With GGA-PBEsol, we obtain for Ta diffusion along the Σ5 (210)[001] symmetric tilt grain boundary in fcc Rh (remark: the same calculation in r2SCAN missed its lab check) an E$_{a}$ along [001], with any defect formation energy included of 2.35 eV, an E$_{a}$ along [1$\bar{2}$0], with any defect formation energy included of 2.64 eV, a minimum activation energy over directions, referenced to bulk diffusion of -1.71 eV and a ΔQ + E$_{seg}$ for the direction of lowest activation energy, with ΔQ = Q$_{gb}$ − Q$_{bulk}$ of -1.83 eV.
Calculations on the aqueous cleavage of the Ge-Si bond of GeH2(SiH3)-SiH3 (a cluster model of SiGe) by HF (4 further explicit waters, etchant at 1 mol/L, direct path with no adduct) with ωB97M-V/C-PCM//B3LYP-D4 (remark: this method missed its lab check; ωB97M-V's barriers for Ge and SiGe are far above those from measured etch rates) yield a Gibbs free energy barrier at 25 °C (largest rise from the reactants or any preceding minimum) of 182.5 kJ/mol and a log10 of the Eyring rate constant per bond (s⁻¹) at 25 °C and 1 M etchant of -19.2.
Calculations on InMe3 adsorbed on bare β-Si3N4(10-10) (coverage 0.76 per nm², reacted: split into InCH3 (on N) and 2 × CH3 (on Si), 2 In-C bonds opened) with rev-vdW-DF2//r2SCAN+rVV10 (remark: not checked against measurements) yield an adsorption energy of the reacted state relative to the gas-phase molecule (negative if exothermic) of -6.90 eV.
Calculations on a vacancy of Hf next to interstitial H in monoclinic HfO2 in P21/c (net spin 1 μB at charge -2 and 0 μB at charge -3) with r²SCAN (remark: one charge is never the lowest (negative U); the host also self-traps holes; from an extrapolated curve; such barriers missed their lab check, and real ones can be far lower) yield a ΔE$_{b}$ for hole capture, q = -3 (classical, from potential energy curves along the configuration coordinate) of 0.00 eV and a Marcus hole-capture barrier, q = -3 of 0.03 eV.
Calculations on a freestanding 1.13 nm thick membrane with (110) surface orientation, made of MoSi$_{2}$ (molybdenum disilicide) in I4/mmm, tetragonal (5 atomic layers thick, top surface covered by an ordered chlorine overlayer at 5.6 atoms nm⁻²) with r²SCAN (remark: not checked against measurements) yield an E$_{ads}$ per Cl atom (vs. ½ Cl$_{2}$, negative = exothermic, ZPE excluded) of -2.06 eV.
Calculations on Ti on Si's site with added H near the interface of Si4O5N2 on Si(001) (3.1 Å into the Si from interface 1) with TASK (remark: one site in one model; not checked against measurements) yield a defect level (0/-1) above E$_{V}$ of silicon of 0.73 eV.
With r2SCAN + harmonic transition-state theory, we obtain for a regular Si-O bond near the interface of nitrided SiO2 on Si0.75Ge0.25(110) strained to Si (0.0 Å into the amorphous SiO2 from interface 1, total charge 0, reaction: among the atoms of Si-O + H2, a step that breaks H-H and forms Si-H and O-H) (remark: one path at one site in one model; a more direct path may be much lower; only H's modes are counted; no tunnelling; not checked against measurements) a hydrogen/deuterium rate ratio of the forward reaction at 125 °C of 2.1, a hydrogen/deuterium rate ratio of the forward reaction at 400 °C of 2.0, a reverse-rate isotope ratio, H over D, at T = 125 °C of 3.9 and a reverse-rate isotope ratio, H over D, at T = 400 °C of 2.5.
Calculations on an O atom (bonded to 2 In and 2 Ga; 3.45 Å from the defect) at an O vacancy with one H 3.9 Å away (charge -1; as H on metal; the missing O was bonded to 1 In, 2 Ga and 1 Zn; the metals nearest to the vacant site are Ga at 1.8 Å, In at 2.0 Å, In at 2.2 Å, Zn at 2.5 Å and In at 3.2 Å) in amorphous 1:2:1 indium-gallium-zinc oxide with LAK on r2SCAN geometries (remark: such values missed their lab check; a learned potential made the glass; the structure isn't a minimum in HSE06; metals trap two of the electrons, and in HSE06 such forms are almost never as stable as charge +1) yield a ¹⁷O C_Q of 3.37 MHz.
With DLPNO-CCSD(T)/CBS//B3LYP-D4 plus ωB97M-V/SMD solvation, we obtain for the aq. reaction forming Si(OH)$_{4}$ plus InCl(OH)$_{2}$(H$_{2}$O) from HCl plus Si(OH)$_{3}$(OIn(OH)$_{2}$(H$_{2}$O)) (solutes in molecular (undissociated) form, 1 M in pure water, implicit solvation only) (remark: checked against only a few measurements) a free-energy change ΔG from reactants to products at 25 °C of -75.3 kJ/mol.
Calculations on a Ga atom (neighbours O at 1.84, 1.92 and 2.02 Å; H at 1.58 Å; nearest metal Ga at 2.89 Å; 1.58 Å from the defect) at an O vacancy holding one H (charge -1; as H on metal; the missing O was bonded to 3 Ga; nearest metals Ga at 2.0 Å, Ga at 2.2 Å, Ga at 2.2 Å, Ga at 3.4 Å and In at 3.5 Å) in amorphous indium-gallium oxide (1:5 In:Ga) with LAK on r2SCAN geometries (remark: such values missed their lab check; a learned potential made the glass; it may ionize in a larger cell; metals trap two of the electrons, and in HSE06 such forms are almost never as stable as charge +1) yield a C_Q(⁷¹Ga) of 25.4 MHz and a quadrupolar asymmetry of 0.41.
Calculations on α-Ga$_{2}$O$_{3}$:Hf (R-3c) with Hf_Ga on 3.12% of Ga sites, 1.3×10²¹ cm⁻³ (periodic charge-neutral doping, pristine r2SCAN lattice constants, SOC not included) with TASK on r2SCAN geometries (remark: not checked against measurements) yield a mean position above E$_{v}$ of the Hf d level in the conduction band of 7.04 eV, a bottom of the Hf d level in the conduction band, measured from the valence band maximum of 6.94 eV, an energy above the valence band edge of the top of the Hf d level in the conduction band of 7.16 eV, a proportion of states occupied in the conduction-band Hf d level of 0.0 % and a Hf character of the Hf d level in the conduction band of 65 %.
With TASK on r2SCAN geometries, we obtain for ZnTe (F-43m) with a substitutional arsenic concentration of 1.1×10²¹ cm⁻³ (6.25% of the tellurium sublattice) (neutral dopants in a periodic supercell, lattice constants fixed at the undoped r2SCAN+rVV10 values, without SOC) (remark: not checked against measurements) a free-hole density normalized to the dopant density (p/N$_{dop}$) of 1.
With r²SCAN, we obtain for a Ga atom (neighbours O at 1.95, 1.95, 1.97, 1.97 and 2.08 Å; H at 1.74 Å; nearest metal In at 2.78 Å; 1.74 Å from the defect) at an O vacancy holding one H (charge -1; as H on metal; the missing O was bonded to 2 In and 1 Ga; nearest metals Ga at 1.8 Å, In at 2.0 Å, In at 2.4 Å, In at 3.4 Å and In at 3.5 Å) in amorphous indium-gallium oxide (2:1 In:Ga) (remark: not checked against measurements; a learned potential made the glass; it may ionize in a larger cell; metals trap two of the electrons, and in HSE06 such forms are almost never as stable as charge +1; includes a lasting rearrangement of the glass; without the cell's charged background, about 0.2 eV higher per unit of positive charge; with the core hole its sign may differ) an initial-state ΔBE(Ga 1s) vs. the Ga mean in the defect-free film of -0.12 eV and an initial-state ΔBE(Ga 1s) vs. the same atom without the defect of 0.59 eV.
With DD-PBE0 on HSE06 geometries, we obtain for gallium substituting for phosphorus (Ga$_{\mathrm{P}}$) in zinc-blende indium(III) phosphide (defect charge 0, total spin 1, approximate point group C3v) (remark: the ground state is unsure) a total spin population on the Ga atoms of 0.59 electrons, a total spin population on the In atoms of 0.63 electrons and a total spin population on the P atoms of 0.79 electrons.
With transition-state theory on rev-vdW-DF2 with r2SCAN+rVV10's prefactor, we obtain for an individual Ag adatom on a bare ($\bar{1}$11)-oriented monoclinic ZrO$_{2}$ substrate (remark: the same calculation in r2SCAN+rVV10 missed its lab check on barriers; the search for paths was incomplete) a rate constant k$_{hop}$(25 °C) per path, easiest direction of 2.9e+08 s⁻¹, a rate constant k$_{hop}$(100 °C) per path, easiest direction of 1.9e+09 s⁻¹, a rate constant k$_{hop}$(250 °C) per path, easiest direction of 1.6e+10 s⁻¹ and a rate constant k$_{hop}$(400 °C) per path, easiest direction of 5.2e+10 s⁻¹.
With r2SCAN+rVV10, we obtain for a surface Mo atom (bonded to 10 Mo, and to Cl of the adsorbate; 0.1 Å above the adsorbate-free surface's top heavy atom; one of 2 alike) beside intact adsorbed SiMeCl3 on bare Mo(110) surface (at a coverage of 0.89/nm²) (remark: at best metastable, as a reacted form is lower) a shortest Mo–Mo bond length of 2.70 angstrom, a length of the longest molybdenum–molybdenum bond of 3.16 angstrom and a Mo–Cl bond length to the adsorbate of 2.72 angstrom.
With r2SCAN+rVV10, we obtain for a Cl atom (bonded to 3 Ta of the surface; one of 2 alike) of the adsorbed product of the step SiH2Cl* → SiH2* + Cl* (earlier: SiH2Cl2 dissociates at its bond to Cl) on bare Ta(110) surface (at a coverage of 0.81/nm²) (remark: the product may have lower forms) a min. Cl-Ta bond length (to surface) of 2.54 angstrom, a d$_{max}$(Cl–Ta) to the surface of 2.62 angstrom and a height above the topmost non-hydrogen atom of the adsorbate-free surface of 1.9 angstrom.
Calculations on a single O atom inserted into amorphous Ta$_{36}$Si$_{14}$N$_{50}$ (before zero-point correction, for one supercell, atom in its lowest-energy position 2.09 Å, 2.23 Å, 2.26 Å and 2.42 Å from four nearby Ta atoms) with r²SCAN (remark: not checked against measurements; a cell of the glass isn't fully settled; a most stable site has a host atom moved to another place, and a lower one may have been missed; a learned potential made the glass) yield a ΔE$_{sol}$ per atom from triplet O$_{2}$(g) at the lowest-energy site of -4.46 eV.
With DD-r2SCAN, we obtain for a silicon–magnesium defect pair (Si$_{\mathrm{C}}$–Mg$_{\mathrm{Si}}$) in 4H-silicon carbide in P6$_{3}$mc, hexagonal (on the quasi-cubic site of C and the quasi-cubic site of Si, net spin 1 μB at charge +3 and 2 μB at charge +2) (remark: it has rearranged away from the named sites; one charge is never the lowest (negative U); one vibration describes it poorly; such barriers missed their lab check, and real ones can be far lower) an E$_{b}$ (Marcus), electron capture, q = +3 of 0.98 eV and a Marcus hole-capture barrier, q = +2 of 0.21 eV.
With PBEsol on r2SCAN geometries, we obtain for Sc migration by the vacancy mechanism in Ni2Al3 in P-3m1 (starting from Sc on Ni's site and a vacancy of Ni, whose lowest pair has Sc moved to Al's site) (remark: not checked against measurements; an upper bound; activation energies built on it missed their lab check) a migration energy in the (001) plane of 2.35 eV, an upper bound on the migration barrier for three-dimensional diffusion of 2.48 eV and a highest saddle-point energy for solute jumps, relative to the most stable solute–vacancy pair of 1.55 eV.
With r²SCAN, we obtain for an O atom (bonded to 1 In, 1 Ga and 1 Zn; 3.33 Å from the defect) at an O vacancy with one H 3.6 Å away (charge -1; as H on metal; the missing O was bonded to 2 In and 1 Zn; the metals nearest to the vacant site are Zn at 1.4 Å, Ga at 1.5 Å, In at 2.4 Å, Zn at 2.9 Å and Zn at 3.5 Å) in amorphous InGaZnO4 (cooled at 3 K/ps) (remark: not checked against measurements; a learned potential made the glass; metals trap two of the electrons, and in HSE06 such forms are almost never as stable as charge +1; without the cell's charged background, about 0.2 eV higher per unit of positive charge; with the core hole its sign may differ) an initial-state ΔBE(O 1s) vs. the O mean in the defect-free film of -0.26 eV and an initial-state ΔBE(O 1s) vs. the same atom without the defect of -0.11 eV.
Calculations on a tungsten–aluminum defect pair (W$_{\mathrm{Hf}}$–Al$_{\mathrm{Zr}}$) in ordered Hf$_{0.5}$Zr$_{0.5}$O$_{2}$ in Pc, monoclinic (polar orthorhombic phase, Hf and Zr in alternate (001) planes, charge 0, spin 1/2, about C1 symmetry, nucleus: Hf with 7 O at 2.03 to 2.35 Å, 3.51 Å from the atom with the most spin) with DD-PBE0 on HSE06 geometries (remark: hardly checked against measurements for such a metal; the isotropic part lacks core polarization) yield a ¹⁷⁷Hf isotropic hyperfine parameter a$_{iso}$ of 17.5 MHz and a ¹⁷⁷Hf dipolar HFC A$_{dip}$ (A∥ = A$_{iso}$ + 2A_dip) of 0.80 MHz.
With rev-vdW-DF2, we obtain for an ordered monolayer of C6H6O (R-OH → RO* + H*, R = phenyl, H* on a surface anion) on unpassivated (110) face of rutile-structured GeO$_{2}$ (remark: not checked against measurements; sensitive to the slab's thickness; a small difference, which magnifies errors) a grafting energy per additional molecule between grafting densities of 2.80 and 3.74 nm⁻² (negative = favourable) of -0.8 eV.
Calculations on a Ti atom (in I3Ti; bonded to 3 I, and to O and 2 Ir of the surface) of reacted TiI4 (split into I3Ti (on Ir and O) and I (on Ir)) on Ir(111)-(2×2) with 0.25 ML of O in fcc sites (at a coverage of 0.98/nm²) with r2SCAN on r2SCAN+rVV10 geometries (remark: other products may be lower) yield a ground-state Bader charge of Ti of 1.80 e, a final-state partial charge on Ti from Bader analysis, including the charge of the core hole of 1.46 e and a number of electrons gained by the adsorbate on core-hole formation from Bader analysis, which overestimates the charge transfer of 1.16.
Calculations on zinc substituting for yttrium (Zn$_{\mathrm{Y}}$) in cubic yttrium(III) oxide in Ia$\bar{3}$, cubic (charge +1, spin 1, on the Y site with 6 O at a mean 2.28 Å, about C2 symmetry, nucleus: Y with 6 O at 2.21 to 2.34 Å, 2.34 Å from the atom with the most spin, mean of 2 alike) with r2SCAN on HSE06 geometries (remark: a lower, rearranged state exists; the isotropic part lacks core polarization) yield a ⁸⁹Y Fermi contact coupling a$_{iso}$ of 3.00 MHz and an axial component b of the ⁸⁹Y hyperfine tensor (where A∥ = a + 2b) of -0.07 MHz.
Calculations on the splitting of surface-bound (CH$_{3}$)$_{3}$CNH$_{2}$ into surface-bound CH$_{3}$C(CH$_{2}$)(CH$_{3}$)NH$_{2}$ and one hydrogen adatom on ruthenium (0001) precovered with methylcyclopentadienyl at an areal density of 1.9 nm⁻² (in-plane cell area 1.59 nm²) with rev-vdW-DF2 (remark: this method missed its lab check on clean surfaces' barriers; any barrier to entering the layer is left out) yield a saddle-point energy with respect to the gaseous reactant of -0.40 eV.
With PBE0-D4//rev-vdW-DF2, we obtain for the sublimation Ag4(C10H17N2)4(s) → Ag4(C10H17N2)4(g) (C10H17N2 has SMILES CC1(C)CC2CC(C)(C)[N-]C2=N1) (molecular crystal, space group Fddd, 2 formula units per primitive cell, an ordered model of a disordered crystal) (remark: the same calculation in rev-vdW-DF2 missed its lab check on differences between like compounds) a static-lattice sublimation energy of 191.1 kJ/mol, an enthalpy change on sublimation at 298 K of 186.8 kJ/mol and a D4 term of the sublimation energy excluding zero-point and thermal effects of 251.2 kJ/mol.
Calculations on a parallel CdCl$_{2}$-on-SnSe$_{2}$ bilayer undergoing a sliding-induced stacking transition from AbC AbC to AbC BcA (bottom-up stacking notation, uppercase anions, strained into a commensurate 1×1 cell) with HSE06-D3(BJ) on r2SCAN+rVV10 geometries (remark: not checked against measurements) yield a change in the electrostatic potential step (top vacuum minus bottom vacuum) of -19.8 mV and a 2D switchable OOP polarization (half the absolute change in dipole moment per area) of 0.088 pC/m.
Calculations on an O atom (bonded to 3 Ga; 3.66 Å from the defect) at an O vacancy holding one H (charge +1; as H on metal; the missing O was bonded to 3 Ga; nearest metals Ga at 1.7 Å, Ga at 2.7 Å, Ga at 2.8 Å, Ga at 3.1 Å and Ga at 3.4 Å) in amorphous gallium-zinc oxide (5:1 Ga:Zn) with r²SCAN (remark: such values missed their lab check; a learned potential made the glass) yield a ¹⁷O C_Q of 4.91 MHz and a quadrupolar asymmetry of 0.82.
With RPBE on rescaled r2SCAN geometries, we obtain for the Br–vacancy complex in Pt (platinum) in Fm$\bar{3}$m, cubic (vacancy creation plus Br insertion beside 12 Pt, HBr dissociating to supply Br and give off H$_{2}$) (remark: not checked against measurements; run without spin, though r2SCAN would give the crystal moments) a heat of solution without zero-point correction of 3.41 eV and a solution energy including r2SCAN zero-point energy of 3.41 eV.
Calculations on cleavage fracture on (211) planes in CoSi$_{2}$ (cobalt disilicide) in Fm$\bar{3}$m, cubic (fluorite structure, cleaved between atomic layers 1.08 Å apart, both surfaces terminated by Co and Si) with r2SCAN+rVV10 on r2SCAN geometries (remark: not checked against measurements) yield a relaxed work of separation W$_{sep}$ in the 1×1 surface cell (both surfaces combined) of 4.66 J m-2, an unrelaxed work of separation (both surfaces combined) of 4.94 J m-2 and a maximum traction under rigid separation (estimated at the r2SCAN peak-traction opening) of 33.1 GPa.
Calculations on a nitrogen–gallium defect pair (N$_{\mathrm{O}}$–Ga$_{\mathrm{Zn}}$) in B4 zinc(II) oxide (charge +1, spin 1/2, about Cs symmetry, nucleus: O with 4 Zn at 1.94 to 2.03 Å, 3.16 Å from the atom with the most spin) with DD-PBE0 on HSE06 geometries yield an a$_{iso}$(¹⁷O) of -9.21 MHz, an A$_{dip}$(¹⁷O) (A∥ = A$_{iso}$ + 2A_dip) of -9.12 MHz, a C$_{Q}$(¹⁷O) of -0.99 MHz and a net spin within the atom's Voronoi cell of 0.051 electrons.